Simulation summary

r2SCAN+rVV10 gives the reaction In-O + H2 → In-H + H-O of one molecule with one In-O bond in vitreous In$_{2}$O$_{3}$ (at one 2.11 Å bond picked for a low transition state, with the attacked In bonded to 5 O, and the leaving O to 4 In at angles of 105°, 109° and 121° to the bond, in the product) (remark: a learned potential made the glass; other bonds change too; reducing the cations instead may be far more favourable; the molecule falls apart with no barrier; the attacked bond doesn't fully break) a r(In_attacked–O_leaving) of 2.21 Å, a distance between the attacked In and the attacking H of the molecule of 1.99 Å, an interatomic distance between the reacting molecule's attacking H and the migrating H of 2.10 Å and a d(O_leaving–H_transferred) of 0.98 Å.